Q: What does transition-state theory on rev-vdW-DF2//r2SCAN+rVV10 (no better than guessing on published processes) give for the initial uptake of tricarbonyl(trimethylenemethane)ruthenium after the inhibitor aniline (100 Pa; a full layer wherever it stays) on bare TiN(100) versus amorphous Si3N4 with 4.3 NH2 and 4.3 NH per nm² (precursor at 10 Pa) (remark: this method missed its lab check on sticking probabilities; first steps on ideal surfaces, not a film's selectivity; one patch of a glass that a learned potential made; the limits are for a further step that takes 1 s or no time; the slab has a lower form; this approach missed its lab check on selectivity; uptake on TiN(100) is rough)?
A: The lower bound of log10 of the TiN(100)-to-Si<sub>3</sub>N<sub>4</sub> uptake-rate ratio at 150 °C is -52.0, the lower bound of log10 of the TiN(100)-to-Si<sub>3</sub>N<sub>4</sub> uptake-rate ratio at 250 °C is -42.5, the lower bound of log10 of the TiN(100)-to-Si<sub>3</sub>N<sub>4</sub> uptake-rate ratio at 350 °C is -35.9, the upper limit of lg(R_TiN(100)/R_Si<sub>3</sub>N<sub>4</sub>) at T = 150 °C is -46.9, the upper limit of lg(R_TiN(100)/R_Si<sub>3</sub>N<sub>4</sub>) at T = 250 °C is -36.9 and the upper limit of lg(R_TiN(100)/R_Si<sub>3</sub>N<sub>4</sub>) at T = 350 °C is -31.4.